First-principles data

With transition-state theory on r2SCAN+rVV10, we obtain for the reaction Ru(chd)(CO)3 → Ru(chd)(CO)2* + CO (Ru(chd)(CO)3 = tricarbonyl(1,3-cyclohexadiene)ruthenium) on OH-terminated amorphous SiO2 (4.1 OH nm⁻²) (1.45 nm² supercell, gas pressure 10 Pa) (remark: not checked against measurements; one patch of a glass that a learned potential made; the slab has a lower form; with estimated vibrations) an E_A (Arrhenius) for volatile product desorption at 250 °C of 0.10 eV, a log10(A_des / s⁻¹) for the gaseous product at 250 °C of 13.5 and a common logarithm of k_des in s⁻¹ for the volatile product at 250 °C of 12.5. With transition-state theory on HSE06-D3(BJ)//r2SCAN+rVV10, we obtain for the reaction O-H* + HfCpCl3 → O-HfCl3* + CpH (HfCpCl3 = trichloro(cyclopentadienyl)hafnium) at a full inhibitor layer of bis(dimethylamino)dimethylsilane (bound by SiMe2(NMe2)2 + H* → SiC4H12N* + C2H7N; 1.7 per nm²), less one molecule per cell, on OH-terminated amorphous HfO2 (6.7 OH nm⁻²) (1.19 nm² supercell, gas pressure 10 Pa) (remark: not checked against measurements; includes a rearrangement of the surface; one patch of a glass that a learned potential made; other bonds change too; with estimated vibrations) an E_A (Arrhenius) for volatile product desorption at 250 °C of 0.88 eV and a common logarithm of k_des in s⁻¹ for the volatile product at 250 °C of 8.3. Calculations on the reaction O-H* + Hf(NO3)4 → O-Hf(NO3)3* + HNO3 on amorphous Al2O3 with 7.2 OH per nm² (1.11 nm² cell, gas at 10 Pa) with transition-state theory on rev-vdW-DF2//r2SCAN+rVV10 (remark: not checked against measurements; one patch of a glass that a learned potential made; other bonds change too; the slab has a lower form) yield an E_A (Arrhenius) for volatile product desorption at 250 °C of 0.43 eV and a common logarithm of k_des in s⁻¹ for the volatile product at 250 °C of 12.5. With transition-state theory on HSE06-D3(BJ)//r2SCAN+rVV10, we obtain for the reaction N-H* + Ru(dmpd)2 → N-Ru(dmpd)* + Hdmpd (Ru(dmpd)2 = bis(2,4-dimethylpentadienyl)ruthenium) on a-Si3N4 with 4.3 NH2/nm² and 4.3 NH/nm² (1.16 nm² supercell, gas pressure 10 Pa) (remark: not checked against measurements; its edge-sharing tetrahedra may be unusually reactive; one patch of a glass that a learned potential made; the slab has a lower form) an E_A (Arrhenius) for volatile product desorption at 250 °C of 1.20 eV and a common logarithm of k_des in s⁻¹ for the volatile product at 250 °C of 8.7.